DFT results

- LaSc2In3 [P4/mmm], (101) surface, 10.3 Å film: optB88-vdW density of states within about 0.2 eV of the Fermi level 0.932 states/eV per atom
- SrCa4Mg, (110)-cut slab, ~8 Å thick, indexed on the ordered crystal's axes, outermost Ca replaced by La: r2SCAN density of states within about 0.2 eV of the Fermi level 1.344 states/eV per atom
- hexagonal Zr3IrGa5 (10-10) surface [P-62m], film 5.7 angstroms in thickness: r2SCAN density of states within about 0.2 eV of the Fermi level 0.565 states/eV per atom
- orthorhombic HfTi3Si4 (110) surface [Pmc2_1], film 8.3 angstroms in thickness: r2SCAN density of states within about 0.2 eV of the Fermi level 0.657 states/eV per atom
- orthorhombic Mg5Sb (100) surface [Cmmm], film 11.1 angstroms in thickness: r2SCAN density of states within about 0.2 eV of the Fermi level 0.392 states/eV per atom
- rhombohedral FeRh4Si2 (0001) surface [R-3m], film 19.9 angstroms in thickness: HSE06 density of states within about 0.2 eV of the Fermi level 0.207 states/eV per atom, spin polarisation near the Fermi level -27.63 %, largest spin moment on one atom 3.607 μB
- monoclinic IrPtGe2 (010) surface [P2_1/m], film 3.7 angstroms in thickness: PBEsol density of states within about 0.2 eV of the Fermi level 0.691 states/eV per atom
- orthorhombic Ba2CuZn [Amm2]: HSE06 density of states within about 0.2 eV of the Fermi level 0.676 states/eV per atom, mean Fermi velocity 4.116 10⁵ m/s
- trigonal BaCaPt2Ga2 [P-3m1]: vdW-DF density of states within about 0.2 eV of the Fermi level 0.526 states/eV per atom
- tetragonal BaIrPdIn2 (100) surface [P4/nmm], film 7.0 angstroms in thickness: HSE06 density of states within about 0.2 eV of the Fermi level 0.543 states/eV per atom
- hexagonal CaYPd4Al2 (11-20) surface [P-6m2], film 6.5 angstroms in thickness: PBEsol density of states within about 0.2 eV of the Fermi level 0.532 states/eV per atom
- BaCu2Al, (10-10)-cut slab, around 7 Å in thickness, indices relative to the ordered structure's axes: PBEsol density of states within about 0.2 eV of the Fermi level 0.548 states/eV per atom
- Hf2CoCuGe2 [P3m1], (11-20) surface, 4.1 Å film: PBEsol density of states within about 0.2 eV of the Fermi level 0.554 states/eV per atom
- tetragonal Ti5PtZn2 (100) surface [I4/mmm], film 9.5 angstroms in thickness: PBEsol density of states within about 0.2 eV of the Fermi level 1.379 states/eV per atom
- tetragonal Sr3Au2Sn [P4/mmm]: r2SCAN density of states within about 0.2 eV of the Fermi level 0.531 states/eV per atom, shear modulus (Hill average) 21.17 GPa, Young's modulus (Hill average) 54.11 GPa, elastic constant C11 68.52 GPa, elastic constant C12 23.56 GPa, elastic constant C13 29.20 GPa
- tetragonal Ta8Sn (100) surface [I4/mmm], film 9.8 angstroms in thickness: PBEsol density of states within about 0.2 eV of the Fermi level 1.122 states/eV per atom
- Ta3GeSi5, (001) film, about 13 Å thick ({0001} on the underlying hexagonal axes): r2SCAN+rVV10 density of states within about 0.2 eV of the Fermi level 0.604 states/eV per atom
- La2Ni2Ga [P4/mbm], (100) surface, 7.2 Å film: LDA density of states within about 0.2 eV of the Fermi level 0.694 states/eV per atom
- tetragonal ScPd7Ga2 [I4/mmm]: HSE06 density of states within about 0.2 eV of the Fermi level 0.140 states/eV per atom
- tetragonal Ta8Pt (100) surface [I4/mmm], film 4.8 angstroms in thickness: PBEsol density of states within about 0.2 eV of the Fermi level 1.079 states/eV per atom
- tetragonal Sc2SnO2 (100) surface [I4/mmm], film 7.1 angstroms in thickness: PBEsol density of states within about 0.2 eV of the Fermi level 0.266 states/eV per atom
- trigonal V2W7 (10-10) surface [P-3m1], film 11.4 angstroms in thickness: PBEsol density of states within about 0.2 eV of the Fermi level 0.668 states/eV per atom
- monoclinic Ag5Te2Se (010) surface [C2/c], film 13.4 angstroms in thickness: r2SCAN+D3(BJ)-ATM density of states within about 0.2 eV of the Fermi level 0.436 states/eV per atom
- Y2Rh2Zn [C2/c], (100) surface, 14.3 Å film: HSE12s density of states within about 0.2 eV of the Fermi level 0.451 states/eV per atom
- tetragonal PtB [I4/mmm]: HSE06 density of states within about 0.2 eV of the Fermi level 0.074 states/eV per atom
- tetragonal YRh2GaSi (100) surface [P4/nmm], film 8.1 angstroms in thickness: AM05 (remark: doubtful) density of states within about 0.2 eV of the Fermi level 0.539 states/eV per atom
- tetragonal ScTaGa [P4/nmm]: BEEF-vdW density of states within about 0.2 eV of the Fermi level 0.555 states/eV per atom
- rhombohedral BaMg2Au (11-20) surface [R3m], film 7.2 angstroms in thickness: AM05 density of states within about 0.2 eV of the Fermi level 0.549 states/eV per atom
- tetragonal Pt8Ge (001) surface [I4/mmm], film 7.9 angstroms in thickness: SCAN+rVV10 density of states within about 0.2 eV of the Fermi level 0.904 states/eV per atom
- TaAs2 [I4/mmm]: PBEsol density of states within about 0.2 eV of the Fermi level 0.438 states/eV per atom, mean Fermi velocity 9.002 10⁵ m/s, shear modulus (Hill average) 92.03 GPa, Young's modulus (Hill average) 231.4 GPa, elastic constant C11 273.0 GPa, elastic constant C12 121.2 GPa
- TiNiCu2, (010) film, about 8 Å thick (on the ordered crystal's own axes), with Pt for the outermost Cu: r2SCAN (remark: doubtful: the cells may differ in a second way, such as a distortion that only some of them made, so their differences needn't come from the stated change) density of states within about 0.2 eV of the Fermi level 0.681 states/eV per atom
- cubic AgS2 (001) surface [Pa-3], film 6.1 angstroms in thickness: r2SCAN density of states within about 0.2 eV of the Fermi level 0.775 states/eV per atom